Simulation summary

Within HISS, interstitial chlorine in low-density amorphous InGaZnO4 (4.75 g/cm³) (site where the -1 charge state is a chloride anion, Cl coordinated to one Zn at 2.28 Å and two In at 2.83 and 2.98 Å, E_F at the conduction band edge, with respect to 1/2 Cl2) (remark: a learned potential made the glass; not checked against measurements; one site in one model) is found to have a defect formation energy, q = -1 of -2.34 eV.

Within HSE06, the nitrogen-on-oxygen substitutional defect in amorphous indium-gallium-zinc oxide (In:Ga:Zn molar ratio of 2:3:1) (O site, pre-defect bonds 1.84/1.85 Å to Ga and 2.16 Å to In, E_F = E_C, vs. ½N2 and ½O2) (remark: a learned potential made the glass; not checked against measurements, and a related check on crystals missed; a single hole may be bound too weakly; one site in one model) is found to have a defect formation energy, q = 0 of 4.63 eV.

substitutional Cl at the O site in amorphous Ga2O3 (in place of an O atom that had three Ga neighbors at 1.86, 1.86 and 1.89 Å, Fermi level at the bottom of the conduction band, with 1/2 Cl2 and 1/2 O2 as references) was studied in r2SCAN (remark: a learned potential made the glass; not checked against measurements; one site in one model; may include the glass's own relaxation; includes a lasting rearrangement of the glass), where its defect formation energy, q = +1 equals 3.26 eV and its defect formation energy, q = -1 equals 3.86 eV.

TiCpCl adsorbed on Si-terminated C54-TiSi2(111) was studied in rev-vdW-DF2 (remark: this method missed its lab check), where its formation energy relative to Ti(s), CH4(g), HCl(g) and H2(g) equals 2.21 eV.

O_i defect in amorphous In-Ga-Zn oxide, cation ratio In:Ga:Zn = 1:4:1 (at a site where it rests at charge 0 as a peroxide ion, with O bonded to Ga at 1.92 Å, Ga at 1.95 Å, and O bonded to Zn at 2.07 Å, In at 2.25 Å, Fermi level at the conduction band minimum, against ½O2) was studied in HSE06 (relaxed in HSE06) (remark: a learned potential made the glass; not checked against measurements, and a related check on crystals missed; one site in one model), where its defect formation energy, q = 0 equals 0.66 eV, its defect formation energy, q = -1 equals -0.59 eV and its defect formation energy, q = -2 equals -2.16 eV.

CH3CH2CH2 on the Sc/Si-terminated ScSi(010) surface (c < a < b setting) was studied in r2SCAN+rVV10//rev-vdW-DF2 (remark: the same calculation in rev-vdW-DF2 missed its lab check; the program warned about an electronic state), where its formation energy relative to CH4(g) and H2(g) equals 1.35 eV.

CH2C(O)CHCC/Co(0001) was studied in r2SCAN+rVV10//rev-vdW-DF2 (remark: the same calculation in rev-vdW-DF2 missed its lab check), where its energy of formation from CH4(g), H2O(g) and H2(g) equals 6.98 eV.

Within rev-vdW-DF2, BHOC(CF3)(CHC(CF3)(O)) adsorbed on Ru(0001) (remark: this method missed its lab check; some starts fell apart, so it may be short-lived) is found to have a formation energy against BH3(g), H2O(g), CH4(g), HF(g) and H2(g) of 5.34 eV.